Task: estimate the harmonic transition-state theory on rev-vdW-DF2 result for the reaction Ru(PhEt)(chd)* → Ru(cyclo[C(CHCH3)CHCHCHCHCH])(chd)* + H* on Ru(0001) (PhEt: ethylbenzene, chd: 1,3-cyclohexadiene) (remark: this method missed its lab check on barriers).
Answer: 200 °C forward rate constant, log10(k/s⁻¹) 11.3, 300 °C forward rate constant, log10(k/s⁻¹) 11.7, 400 °C forward rate constant, log10(k/s⁻¹) 12.0, log10 of the reverse rate constant in s⁻¹ at 300 °C, per site at unit coverages -12.4 and reactive sticking coefficient at 300 °C (log10) 0.0

Task: estimate the harmonic transition-state theory on r²SCAN+rVV10//rev-vdW-DF2 result for the reaction Mo(N(CH3)2)2* + O* → Mo(CH3NCH2)(N(CH3)2)* + OH* on Mo(111) (remark: the same calculation in rev-vdW-DF2 missed its lab check on barriers).
Answer: log10(kf/s⁻¹) at 200 °C, per site at unit coverages 4.4, log10(kf/s⁻¹) at 300 °C, per site at unit coverages 5.9, log10(kf/s⁻¹) at 400 °C, per site at unit coverages 6.9 and log10 of the reverse rate constant in s⁻¹ at 300 °C, per site at unit coverages 8.2